Simulation summary

Si(100)-(2×1), with one F on each dimer atom, Si atom (in C2H8NSi; bonded to 2 H and N, and to F of the surface) of reacted SiH3(NMe2) (split into C2H8FNSi (with F from the slab, with no bond to the surface) and H (on Si)), coverage 0.85 per nm² by PBEsol ΔSCF on r2SCAN+rVV10 geometries (remark: its lab check passed, but had no case like this; other products may be lower) -> Si 2p3/2 core ionization energy (relative to the vacuum level of the surface with no adsorbate, calibrated using one experimental peak) 107.19 eV, silicon 2p3/2 core-electron binding energy shift (ΔCEBE) from the same level in the substrate 1.55 eV
TiN(111) with NH adsorbed at 100% of the lattice positions that the next N atoms would occupy, Si atom (in C4H13N2Si; bonded to H and 2 N, and to N of the surface) of the adsorbed product of the step N-H* + SiH(NMe2)3 → N-SiH(NMe2)2* + HNMe2, coverage 1.08 per nm² by r2SCAN ΔSCF on r2SCAN+rVV10 geometries (remark: its lab check passed, but had no case like this; an idealized termination; the product may have lower forms; the hole is probably overscreened in this small cell) -> BE(Si 2p3/2) relative to the Fermi edge with single-line experimental calibration 101.54 eV
(101)-oriented α-cristobalite SiO$_{2}$ with 4.9 × 10¹⁴ surface F atoms/cm², surface Si atom (bonded to 3 O, and to N of the adsorbate; 1.8 Å below the adsorbate-free surface's top heavy atom) beside reacted Zr(NMe2)4 (split into C6H18FN3Zr (with F from the slab, on O and Si) and C2H6N (on Si)), coverage 0.61 per nm² by PBEsol ΔSCF on r2SCAN+rVV10 geometries (remark: its lab check passed, but had no case like this; other products may be lower) -> Si 2p3/2 core ionization energy (relative to the vacuum level of the surface with no adsorbate, calibrated using one experimental peak) 108.86 eV, silicon 2p3/2 core-electron binding energy shift (ΔCEBE) from the same level in the substrate -0.64 eV
amorphous HfO$_{2}$ with a surface OH density of 6.7 nm⁻², Si atom (bonded to 2 H and 2 N) of intact adsorbed SiH2(NMe2)2, coverage 0.84 per nm² by HSE06 ΔSCF on r2SCAN+rVV10 geometries (remark: its lab check passed, but had no case like this; one small patch, and a learned potential made the glass) -> Si 2p3/2 core ionization energy (relative to the vacuum level of the surface with no adsorbate, calibrated using one experimental peak) 105.93 eV